Computed values

crystal; symmetry; system; theory; remark; result
Hg4 S1 Te3; P3m1; -; GAM; -; "C44 9.89 GPa; VRH Poisson's ratio 0.348; longitudinal wave speed c_L in a polycrystal 2.452 km s⁻¹; polycrystalline transverse sound velocity 1.183 km s⁻¹; elastic Debye temperature θ_D 119.2 K"
Pd-Au-Zn compound PdAu2Zn2; R-3m; -; PET-OMat-S (machine-learned potential); -; "C44 36.60 GPa; VRH Poisson's ratio 0.393; longitudinal wave speed c_L in a polycrystal 3.492 km s⁻¹; polycrystalline transverse sound velocity 1.466 km s⁻¹; elastic Debye temperature θ_D 196.0 K"
barium calcium copper silicide (BaCa2Cu2Si2); R-3m; -; MACE-MPA-0 (machine-learned potential); -; "C44 11.81 GPa; VRH Poisson's ratio 0.223; longitudinal wave speed c_L in a polycrystal 3.728 km s⁻¹; polycrystalline transverse sound velocity 2.227 km s⁻¹; elastic Debye temperature θ_D 245.1 K"
B1 Cd1 Mg2 N3; P63/mmc; -; AM05; -; "C44 18.32 GPa; VRH Poisson's ratio 0.373; longitudinal wave speed c_L in a polycrystal 5.981 km s⁻¹; polycrystalline transverse sound velocity 2.694 km s⁻¹; elastic Debye temperature θ_D 376.4 K"
HfTiAg; I4mm; -; MACE-MPA-0 (machine-learned potential); -; "C44 66.41 GPa; VRH Poisson's ratio 0.315; longitudinal wave speed c_L in a polycrystal 4.160 km s⁻¹; polycrystalline transverse sound velocity 2.162 km s⁻¹; elastic Debye temperature θ_D 270.2 K"
strontium hexafluorogermanate; R-3m; -; PET-MAD-S 1.6 (machine-learned potential); -; "C44 27.59 GPa; VRH Poisson's ratio 0.327; longitudinal wave speed c_L in a polycrystal 4.690 km s⁻¹; polycrystalline transverse sound velocity 2.378 km s⁻¹; elastic Debye temperature θ_D 342.8 K"
magnesium polonide; F-43m; -; PBEsol; -; "C44 13.37 GPa; VRH Poisson's ratio 0.361; longitudinal wave speed c_L in a polycrystal 2.872 km s⁻¹; polycrystalline transverse sound velocity 1.338 km s⁻¹; elastic Debye temperature θ_D 135.3 K"
AuAg; I41/amd; started as Fddd; PET-OMat-S (machine-learned potential); -; "C44 33.82 GPa; structural energy difference relative to the I41/amd form 0.000 meV/atom; VRH Poisson's ratio 0.401; longitudinal wave speed c_L in a polycrystal 3.172 km s⁻¹; polycrystalline transverse sound velocity 1.288 km s⁻¹; elastic Debye temperature θ_D 166.1 K"
TaTi2; Fd-3m; -; r²SCAN; -; "C44 5.77 GPa; largest atomic spin magnetic moment 0.765 μ_B; VRH Poisson's ratio 0.456; longitudinal wave speed c_L in a polycrystal 4.205 km s⁻¹; polycrystalline transverse sound velocity 1.194 km s⁻¹; elastic Debye temperature θ_D 156.5 K"
Ni-Pt compound Ni7Pt2; P-62m; -; MACE-MPA-0 (machine-learned potential); -; "C44 28.36 GPa; VRH Poisson's ratio 0.396; longitudinal wave speed c_L in a polycrystal 4.690 km s⁻¹; polycrystalline transverse sound velocity 1.949 km s⁻¹; elastic Debye temperature θ_D 284.4 K"
aluminum indium telluride (AlInTe3); R3m; -; PET-OMat-S+D3(BJ) (machine-learned potential); -; "C44 9.38 GPa; VRH Poisson's ratio 0.329"
Ta-W-Cu compound TaW6Cu; P4/mmm; -; EAM (force field); -; "C44 133.5 GPa; VRH Poisson's ratio 0.286; longitudinal wave speed c_L in a polycrystal 4.838 km s⁻¹; polycrystalline transverse sound velocity 2.649 km s⁻¹; elastic Debye temperature θ_D 350.1 K"
strontium nickel oxide (SrNi2O6); P-31m; in the unit cell of SrPt2O6; PET-OMat-S (machine-learned potential); -; "C44 37.20 GPa; VRH Poisson's ratio 0.212; longitudinal wave speed c_L in a polycrystal 4.317 km s⁻¹; polycrystalline transverse sound velocity 2.609 km s⁻¹; elastic Debye temperature θ_D 351.3 K"
Sc-Au-Li-Al compound ScAuLiAl; F-43m; -; r²SCAN; -; "C44 90.11 GPa; VRH Poisson's ratio 0.236; longitudinal wave speed c_L in a polycrystal 5.138 km s⁻¹; polycrystalline transverse sound velocity 3.020 km s⁻¹; elastic Debye temperature θ_D 392.2 K"
CoTeO; P4/nmm; -; PET-OMat-S (machine-learned potential); doubtful: it relaxed to a cell whose proportions differ from the given one's by over 8%; "C44 6.83 GPa; maximum zone-centre vibrational frequency of the computational cell 469.0 cm^-1; VRH Poisson's ratio 0.297"
As3 In4 Sb1; P-4m2; -; PBEsol; -; "C44 32.14 GPa; VRH Poisson's ratio 0.301; empirically estimated Vickers hardness 3.676 GPa; longitudinal wave speed c_L in a polycrystal 3.889 km s⁻¹; polycrystalline transverse sound velocity 2.074 km s⁻¹; elastic Debye temperature θ_D 223.1 K"
uranium gold arsenide (UAuAs2); P4/nmm; -; PET-OMat-S (machine-learned potential); -; "C44 5.26 GPa; VRH Poisson's ratio 0.409"
chromium telluride (Cr5Te4); I4/m; -; MACE-MPA-0 (machine-learned potential); -; "C44 32.10 GPa; VRH Poisson's ratio 0.250; longitudinal wave speed c_L in a polycrystal 3.470 km s⁻¹; polycrystalline transverse sound velocity 2.003 km s⁻¹; elastic Debye temperature θ_D 242.1 K"
chromium cobalt carbide (Cr2Co2C); R-3m; -; MACE-MPA-0 (machine-learned potential); -; "C44 79.03 GPa; VRH Poisson's ratio 0.313; longitudinal wave speed c_L in a polycrystal 6.634 km s⁻¹; polycrystalline transverse sound velocity 3.463 km s⁻¹; elastic Debye temperature θ_D 532.4 K"
As1 Ga1 In3 N3; P3m1; -; PET-MAD-S 1.6 (machine-learned potential); -; "C44 33.63 GPa; VRH Poisson's ratio 0.353; longitudinal wave speed c_L in a polycrystal 4.903 km s⁻¹; polycrystalline transverse sound velocity 2.335 km s⁻¹; elastic Debye temperature θ_D 304.2 K"
Ba2 Bi1 Ca2 Sb1 Se1; I4mm; -; PET-MAD-S 1.6 (machine-learned potential); -; "C44 12.87 GPa; VRH Poisson's ratio 0.243; longitudinal wave speed c_L in a polycrystal 3.646 km s⁻¹; polycrystalline transverse sound velocity 2.125 km s⁻¹; elastic Debye temperature θ_D 208.9 K"
copper niobium telluride (Cu3NbTe4); I-42m; -; PBEsol; -; "C44 7.91 GPa; VRH Poisson's ratio 0.432; longitudinal wave speed c_L in a polycrystal 3.401 km s⁻¹; polycrystalline transverse sound velocity 1.180 km s⁻¹; elastic Debye temperature θ_D 134.4 K"
indium gallium titanium phosphide (InGa2TiP4); P-42m; -; PET-OMat-S (machine-learned potential); -; "C44 33.12 GPa; VRH Poisson's ratio 0.329; longitudinal wave speed c_L in a polycrystal 5.075 km s⁻¹; polycrystalline transverse sound velocity 2.565 km s⁻¹; elastic Debye temperature θ_D 302.4 K"
Sc-Au-Pd compound ScAuPd; P4/mmm; -; PET-OMAD-S (machine-learned potential); -; "C44 54.65 GPa; VRH Poisson's ratio 0.373"